Calculated properties

C6H7N2NaO6 in P-1, triclinic was studied in hybrid DFT (HSE06), where its theoretical smallest direct band-gap energy Eg,dir equals 4.34 eV and its theoretical Eg^SOC equals 4.34 eV.

RbCeCoSe3 in Cmcm was studied in r2SCAN+rVV10, where its shortest Co–Se bond length equals 2.41 Å, its shortest Ce–Se bond length equals 2.90 Å and its shortest Rb–Se bond length equals 3.41 Å.

Mg4Rh2GaAl in P-6m2 was studied in DFT (r2SCAN), where its real part of the dielectric function at 633 nm equals -0.86 and its Im(ε) at 633 nm equals 12.

Within DFT (r2SCAN), Na3LiNp2S6 in C2/m, monoclinic is found to have an average Bader volume of Na of 9.4 Å³, an average Bader volume of Li of 4.2 Å³, an average Bader volume of Np of 18.9 Å³ and an average Bader volume of S of 33.2 Å³.

Within DFT (r2SCAN), Cu6Au5Ga in Cmmm, orthorhombic is found to have a shear modulus of 32.8 GPa, a Young's modulus E of 91.8 GPa, a Poisson's ratio of 0.40, a theoretical density of 13.9 g cm⁻³, a bulk modulus B of 152 GPa and a universal elastic anisotropy index of 1.8.

Within DFT (r2SCAN), Mg3Rh4Sn in R-3m, rhombohedral is found to have a DOS at the Fermi level of 0.32 per eV per atom.

Ti3Ta2Nb2 in C2/m was studied in DFT (r2SCAN), where its Nb quadrupolar coupling constant CQ (absolute value) equals 12.2 MHz and its highest ν_NQR(Nb) equals 1.97 MHz.

La5NSe4 in I4/mmm, tetragonal was studied in r2SCAN+rVV10, where its optical absorption per unit volume of a small spherical particle in water between 400 and 700 nm equals 18 μm²/μm³ and its optical absorption per unit volume of a small spherical particle in water between 700 and 1350 nm equals 24 μm²/μm³.

Within DFT (r2SCAN), CuGa5 in I4/mcm is found to have a DOS at the Fermi level of 0.27 per eV per atom.

YAg6Al4 in P-6m2 was studied in DFT (r2SCAN), where its Y 4d contribution to N(EF) in states per eV per Y atom equals 0.96, its Ag 4d contribution to N(EF) in states per eV per Ag atom equals 0.061 and its Al 3p contribution to N(EF) in states per eV per Al atom equals 0.41.

Lu2MgGe2 in P4/mbm, tetragonal was studied in DFT (r2SCAN), where its Mg quadrupolar coupling constant CQ (absolute value) equals 1.51 MHz, its highest ν_NQR(Mg) equals 0.453 MHz, its Vzz at the Ge nucleus equals 9.74 ×10²¹ V/m², its quadrupole asymmetry parameter for germanium equals 0.71, its Ge quadrupolar coupling constant CQ (absolute value) equals 46.2 MHz and its highest ν_NQR(Ge) equals 7.37 MHz.

Within r2SCAN+rVV10, C16H24O6 in P-1 is found to have an enthalpy of formation of -0.37 eV per atom.